DFT results

Crystal, Space group, System, Method, Result
SnCdSSe, "R3m, #160", -, PBEsol, elastic constant C44 29.02 GPa; Poisson's ratio (Hill average) 0.331; longitudinal speed of sound in a polycrystal 4.037 km/s; transverse speed of sound in a polycrystal 2.029 km/s; elastic Debye temperature 237.8 K
AlIn₂P₂As, "I4̄m2, #119", -, GFN1-xTB (tight binding), elastic constant C44 26.59 GPa; Poisson's ratio (Hill average) 0.344; Vickers hardness (empirical estimate) 3.436 GPa; longitudinal speed of sound in a polycrystal 4.670 km/s; transverse speed of sound in a polycrystal 2.275 km/s; elastic Debye temperature 261.1 K
antifluorite lithium selenide, -, at 1.5 GPa, PBEsol, elastic constant C44 30.86 GPa; Poisson's ratio (Hill average) 0.218; longitudinal speed of sound in a polycrystal 5.093 km/s; transverse speed of sound in a polycrystal 3.056 km/s; elastic Debye temperature 393.1 K
ScNaSe₂, "R3̄m, #166", -, PET-OMAD-S (machine-learned potential), elastic constant C44 25.58 GPa; Poisson's ratio (Hill average) 0.246; longitudinal speed of sound in a polycrystal 4.424 km/s; transverse speed of sound in a polycrystal 2.569 km/s; elastic Debye temperature 300.8 K
layered RhLiO₂, -, -, PET-OMAD-S (machine-learned potential), elastic constant C44 35.57 GPa; Poisson's ratio (Hill average) 0.323; longitudinal speed of sound in a polycrystal 5.417 km/s; transverse speed of sound in a polycrystal 2.768 km/s; elastic Debye temperature 438.9 K
W3Mo, P4/mmm, -, EAM (force field), elastic constant C44 146.6 GPa; Poisson's ratio (Hill average) 0.284; longitudinal speed of sound in a polycrystal 5.394 km/s; transverse speed of sound in a polycrystal 2.964 km/s; elastic Debye temperature 391.3 K